Simulation summary

crystal & space group & theory & result \\
\hline
Pt5CdSb & P4/mmm & DFT-r2SCAN & distance between the nearest platinum and antimony atoms 2.68 angstrom; distance between the nearest platinum and cadmium atoms 2.82 angstrom \\
Cu5In & P-62m & DFT-r2SCAN & distance between nearest copper atoms 2.55 angstrom; distance between the nearest copper and indium atoms 2.66 angstrom \\
Ag$_{3}$Zn$_{5}$ & Cmmm & DFT-r2SCAN & distance between the nearest silver and zinc atoms 2.72 angstrom; distance between nearest zinc atoms 2.76 angstrom \\
YScNiCu & F-43m & DFT-r2SCAN & distance between the nearest scandium and copper atoms 2.87 angstrom; distance between the nearest scandium and nickel atoms 2.87 angstrom; distance between the nearest yttrium and nickel atoms 2.87 angstrom \\
HgCd2Cl6 & C2/m & r2SCAN+rVV10 & distance between the nearest cadmium and chlorine atoms 2.64 angstrom; distance between the nearest mercury and chlorine atoms 2.68 angstrom \\
MoMn$_{4}$Ru & F$\bar{4}$3m & DFT-r2SCAN & distance between nearest manganese atoms 2.40 angstrom; distance between the nearest manganese and ruthenium atoms 2.83 angstrom; distance between the nearest molybdenum and manganese atoms 2.83 angstrom \\
Sc2ZrSb3 & I4/mmm & r2SCAN+rVV10 & distance between the nearest scandium and antimony atoms 2.92 angstrom; distance between the nearest zirconium and antimony atoms 2.92 angstrom \\
Hf$_{4}$FeNiP$_{2}$ & Pm & DFT-r2SCAN & distance between the nearest nickel and phosphorus atoms 2.28 angstrom; distance between the nearest iron and phosphorus atoms 2.33 angstrom; distance between the nearest hafnium and iron atoms 2.65 angstrom; distance between the nearest hafnium and nickel atoms 2.66 angstrom \\
Sr$_{2}$AlGe & P2$_{1}$/m & DFT-r2SCAN & distance between the nearest aluminum and germanium atoms 2.62 angstrom; distance between the nearest strontium and germanium atoms 3.32 angstrom \\
ordered W$_{0.2}$Mo$_{0.8}$ & C2/m & DFT-r2SCAN & distance between nearest molybdenum atoms 2.73 angstrom; distance between nearest tungsten atoms 2.73 angstrom \\
C$_{3}$H$_{10}$N$_{2}$O$_{2}$ & Pna2$_{1}$ & r2SCAN+rVV10 & distance between the nearest hydrogen and nitrogen atoms 1.02 angstrom; distance between the nearest carbon and hydrogen atoms 1.09 angstrom; distance between the nearest carbon and oxygen atoms 1.27 angstrom \\
CuInIBr$_{3}$ & P1 & r2SCAN+rVV10 & distance between the nearest copper and bromine atoms 2.44 angstrom; distance between the nearest indium and bromine atoms 2.55 angstrom; distance between the nearest copper and iodine atoms 2.56 angstrom \\
Ca$_{3}$LaPd$_{2}$ & Pmc2$_{1}$ & DFT-r2SCAN & distance between the nearest calcium and palladium atoms 2.93 angstrom; distance between the nearest lanthanum and palladium atoms 3.06 angstrom \\
SmYO$_{2}$Br$_{2}$ & P4mm & r2SCAN+rVV10 & distance between the nearest yttrium and oxygen atoms 2.23 angstrom; distance between the nearest samarium and oxygen atoms 2.28 angstrom; distance between the nearest samarium and bromine atoms 3.17 angstrom; distance between the nearest yttrium and bromine atoms 3.19 angstrom \\
Sr$_{2}$AuZn$_{3}$ & Fmmm & DFT-r2SCAN & distance between nearest zinc atoms 2.56 angstrom; distance between the nearest gold and zinc atoms 2.62 angstrom; distance between the nearest strontium and gold atoms 3.32 angstrom; distance between the nearest strontium and zinc atoms 3.35 angstrom \\
FrKAu2 & Amm2 & DFT-r2SCAN & distance between nearest gold atoms 2.88 angstrom; distance between the nearest potassium and gold atoms 3.36 angstrom; distance between the nearest francium and gold atoms 3.64 angstrom \\
Pt4AuZn5 & P4/mmm & DFT-r2SCAN & distance between the nearest platinum and zinc atoms 2.64 angstrom; distance between the nearest gold and zinc atoms 2.80 angstrom \\
Pd$_{2}$Au$_{2}$Al & I4/mmm & DFT-r2SCAN & distance between the nearest palladium and aluminum atoms 2.57 angstrom; distance between the nearest palladium and gold atoms 2.89 angstrom \\
Sr3Ga2N4 & C2/c & DFT-r2SCAN & distance between the nearest gallium and nitrogen atoms 1.98 angstrom; distance between the nearest strontium and nitrogen atoms 2.58 angstrom \\
CsSnH & P21/m & r2SCAN+rVV10 & distance between the nearest tin and hydrogen atoms 1.80 angstrom; distance between the nearest cesium and hydrogen atoms 2.95 angstrom \\
Nb$_{12}$Au$_{3}$Al & Pmmm & DFT-r2SCAN & distance between nearest niobium atoms 2.54 angstrom; distance between the nearest niobium and aluminum atoms 2.86 angstrom; distance between the nearest niobium and gold atoms 2.89 angstrom \\
Rb$_{5}$AmO$_{4}$ & Pmmn & r2SCAN+rVV10 & distance between the nearest americium and oxygen atoms 2.18 angstrom; distance between the nearest rubidium and oxygen atoms 2.76 angstrom \\
Ba8NiPdAu2 & P2/m & DFT-r2SCAN & distance between the nearest barium and nickel atoms 3.12 angstrom; distance between the nearest barium and palladium atoms 3.18 angstrom; distance between the nearest barium and gold atoms 3.26 angstrom \\
Mg$_{14}$FeVO$_{16}$ & Pmmm & r2SCAN+U & distance between the nearest magnesium and oxygen atoms 2.05 angstrom; distance between the nearest iron and oxygen atoms 2.08 angstrom; distance between the nearest vanadium and oxygen atoms 2.12 angstrom \\
Ac$_{2}$Au$_{3}$Al$_{4}$Sn & P$\bar{4}$m2 & DFT-r2SCAN & distance between the nearest gold and aluminum atoms 2.54 angstrom; distance between the nearest aluminum and tin atoms 2.75 angstrom; distance between the nearest actinium and aluminum atoms 3.45 angstrom \\
SrGeS$_{2}$ & C2/m & r2SCAN+rVV10 & distance between the nearest germanium and sulfur atoms 2.21 angstrom; distance between the nearest strontium and sulfur atoms 2.95 angstrom \\
Ca$_{3}$ZnN & Pm$\bar{3}$m & DFT-r2SCAN & distance between the nearest calcium and nitrogen atoms 2.43 angstrom; distance between the nearest calcium and zinc atoms 3.44 angstrom \\
AuIn$_{8}$Sn$_{2}$ & C2/m & DFT-r2SCAN & distance between the nearest gold and indium atoms 2.82 angstrom; distance between the nearest indium and tin atoms 3.02 angstrom; distance between nearest indium atoms 3.10 angstrom \\
Ca2Pd & I4/mcm & DFT-r2SCAN & distance between the nearest calcium and palladium atoms 3.08 angstrom \\
Sr$_{3}$Rh$_{3}$Sn & Cmcm & DFT-r2SCAN & distance between nearest rhodium atoms 2.62 angstrom; distance between the nearest rhodium and tin atoms 2.66 angstrom; distance between the nearest strontium and rhodium atoms 3.06 angstrom \\
LaPdAs & P$\bar{6}$m2 & DFT-r2SCAN & distance between the nearest palladium and arsenic atoms 2.53 angstrom; distance between the nearest lanthanum and arsenic atoms 3.25 angstrom \\
YCo$_{2}$Al$_{8}$ & Pbam & DFT-r2SCAN & distance between the nearest cobalt and aluminum atoms 2.31 angstrom; distance between the nearest yttrium and aluminum atoms 3.09 angstrom \\